First-principles data

When a single Nb adatom at a close-packed step of fcc Co(100) is calculated with transition-state theory on r2SCAN+rVV10 with RPBE's prefactor (remark: this method missed its lab check on barriers; the adatom is metastable, as it's lower once it enters or rearranges the surface), the Γ_hop per path on the terrace at 25 °C is 120000 s⁻¹, the Γ_hop per path on the terrace at 100 °C is 3.4e+06 s⁻¹, the Γ_hop per path on the terrace at 250 °C is 1.5e+08 s⁻¹ and the Γ_hop per path on the terrace at 400 °C is 1.2e+09 s⁻¹.

We ran transition-state theory on r2SCAN+rVV10 on an isolated Ta adatom at the A-type step (square microfacet) of Os(0001) (remark: this method missed its lab check on barriers) and found that its Γ_hop per path on the terrace at 25 °C is 140 s⁻¹, its Γ_hop per path on the terrace at 100 °C is 16000 s⁻¹, its Γ_hop per path on the terrace at 250 °C is 3.4e+06 s⁻¹ and its Γ_hop per path on the terrace at 400 °C is 6.8e+07 s⁻¹.

We ran transition-state theory on RPBE with r2SCAN+rVV10's prefactor on a single Zn adatom at a densely packed step edge of Al(100) (remark: the same calculation in r2SCAN+rVV10 missed its lab check on barriers) and found that its Γ_hop per path on the terrace at 25 °C is 84000 s⁻¹, its Γ_hop per path on the terrace at 100 °C is 3.1e+06 s⁻¹, its Γ_hop per path on the terrace at 250 °C is 2e+08 s⁻¹ and its Γ_hop per path on the terrace at 400 °C is 2e+09 s⁻¹.

When one adsorbed hafnium atom at a step with a triangular microfacet (B type) on the (111) surface of palladium is calculated with transition-state theory on PBEsol (remark: the same calculation in r2SCAN+rVV10 missed its lab check on barriers; the adatom is metastable, as it's lower once it enters or rearranges the surface; the program warned about an electronic state), the Γ_hop per path on the terrace at 25 °C is 4.8e+10 s⁻¹ and the Γ_hop per path on the terrace at 100 °C is 1e+11 s⁻¹.

When an isolated Zn adatom at the A-type step (square microfacet) of Au(111) is calculated with transition-state theory on RPBE with r2SCAN+rVV10's prefactor (remark: the same calculation in r2SCAN+rVV10 missed its lab check on barriers), the Γ_hop per path on the terrace at 25 °C is 6.2e+10 s⁻¹.

When a single Fe adatom at a close-packed step of Cu(100) is calculated with transition-state theory on r2SCAN+rVV10 (remark: this method missed its lab check on barriers), the Γ_hop per path on the terrace at 25 °C is 2200 s⁻¹, the Γ_hop per path on the terrace at 100 °C is 160000 s⁻¹, the Γ_hop per path on the terrace at 250 °C is 2.1e+07 s⁻¹ and the Γ_hop per path on the terrace at 400 °C is 3.1e+08 s⁻¹.

We ran transition-state theory on r2SCAN+rVV10 with PBEsol's prefactor on a single Ru adatom at an A step (square microfacet) of Ru(0001) whose edge carries Ni in every third site (remark: this method missed its lab check on barriers; the program warned about an electronic state; functionals disagree on its spin; the slab's magnetism may be an artefact; the added element's arrangement is assumed) and found that its Γ_hop per path on the terrace at 25 °C is 150 s⁻¹, its Γ_hop per path on the terrace at 100 °C is 19000 s⁻¹, its Γ_hop per path on the terrace at 250 °C is 4.4e+06 s⁻¹ and its Γ_hop per path on the terrace at 400 °C is 9.2e+07 s⁻¹.

When an isolated Al adatom at the A-type step (square microfacet) of Zn(0001) is calculated with transition-state theory on PBEsol with r2SCAN+rVV10's prefactor (remark: the same calculation in r2SCAN+rVV10 missed its lab check on barriers; the adatom is metastable, as it's lower once it enters or rearranges the surface; only a scale, as the barrier is under 3 kT), the Γ_hop per path on the terrace at 25 °C is 9.9e+11 s⁻¹, the Γ_hop per path on the terrace at 100 °C is 1.2e+12 s⁻¹, the Γ_hop per path on the terrace at 250 °C is 1.5e+12 s⁻¹ and the Γ_hop per path on the terrace at 400 °C is 1.7e+12 s⁻¹.